DFT results

A neutral C interstitial in Zr3Ta2WC6 (space group P1) (36-atom cell, from the pure elements) was studied in WC (remark: doubtful: it includes the strain energy of another functional's geometry), where its defect formation enthalpy ΔH_f equals 4.57 eV.
Within r²SCAN, the (1 1 1) La₆CSb₂ surface (space group No. 225) (5.8 Å thick film) is found to have a γ_surf of 0.67 J/m^2.
Within PET-MAD-S 1.6 (machine-learned potential), the Va_Ge[0] defect (site 1 of 11) in ordered Sn₀.₂₅Ge₀.₆₈₇₅Si₀.₀₆₂₅ (space group No. 156) (48-atom simulation cell, with respect to the elemental phases) is found to have a defect formation enthalpy ΔH_f of 2.92 eV.
Within HSE06, the Se_S[0] defect (site 2 of 2) in ordered WS₀.₅Se₁.₅ (space group No. 156) (cell size N_atoms = 48) is found to have a theoretical widest band gap in the vicinity of the Fermi level of 1.167 eV and a theoretical highest occupied to lowest unoccupied eigenvalue gap of 1.167 eV.
A (10-10) thin film of Al₃RuNb₂ (film thickness ~13 Å, plane indexed on the ordered lattice, Ge replacing the outermost Al atoms) was studied in PBEsol, where its electronic density of states near the Fermi level (within about 0.2 eV) equals 0.632 states/eV per atom.
the (0 0 1) NiPt₂ surface (space group No. 141) (22.8 Å thick film) was studied in PBEsol, where its magnetic moment equals 0.44 Bohr magnetons per atom.
Within PBEsol, the (1 1 0) CaIrO3-type CoNaF₃ surface (8.5 Å thick film) (remark: doubtful: the cell isn't fully relaxed) is found to have a VBM depth below vacuum of 4.61 eV.
Cu₃Au (space group No. 139) was studied in r²SCAN+SOC, where its electronic density of states near the Fermi level (within about 0.2 eV) equals 0.278 states/eV per atom and its Fermi velocity averaged over the Fermi surface equals 10.37 10⁵ m/s.
A (001) thin film of Cr₂TeO₆ (with a thickness of about 9 Å) was studied in HSE12s, where its largest atomic spin magnetic moment equals 2.607 μB.
Within LDA, the Zn_Ga defect in Ga₂AgLiS₄ (space group No. 121) (sublattice concentration 1/8) (remark: doubtful: the moment doesn't fit the electron count, so bands are partly filled on this k-mesh) is found to have a total magnetization of the cell of 0.868 μB and a largest atomic spin magnetic moment of 0.083 μB.
the (1 0 0) Cu₃Ni₇ surface (space group No. 12) (12.3 Å thick film) was studied in HSE06 (remark: doubtful), where its work function equals 4.13 eV.
Within r²SCAN, the O_N defect (site 7 of 7) in AlGa₃B₃N₇ (space group No. 160) (3.57% O substitution) is found to have a unit-cell edge length a of 2.918 Å, a cell parameter along the c axis of 50.56 Å, an average distance from the dopant site to its nearest neighbor of 1.708 Å and a volume change per atom of -0.157 %.